Calculated properties

Compound & Space group & System & Method & Quadrupole coupling constant C$_Q$(²⁷Al) [MHz] & N↑ − N↓ in the atom's Voronoi cell [electrons] \\
\hline
α-aluminium oxide & R$\bar{3}$c, rhombohedral & point defect $\mathrm{Au_{Al}}$, charge +1, spin 1/2, about C1 symmetry, nucleus: Al with 6 O at 1.82 to 2.02 Å, 2.86 Å from the atom with the most spin & PBEsol on HSE06 geometries & -2.35 & -0.002 \\
AlN (aluminium nitride) & - & point defect $\mathrm{Ir_{Al}}$, charge -1, spin 3/2, about C3v symmetry, nucleus: Al with 4 N at 1.85 to 1.90 Å, 3.2 Å from the atom with the most spin, mean of 3 alike & r2SCAN on HSE06 geometries & -2.80 & 0.011 \\